DFT results

AlNbTa<sub>2</sub>B<sub>8</sub> [P6/mmm] / r2SCAN meta-GGA / average Ta Bader charge 1.48 e / average Nb Bader charge 1.37 e / average Al Bader charge 2.33 e / average B Bader charge -0.83 e
TiCr3Pd12 [P4/mmm] / r2SCAN meta-GGA / shortest Cr–Pd bond length 2.73 Å / nearest-neighbour spacing d(Pd–Pd) 2.73 Å / shortest Ti–Pd bond length 2.73 Å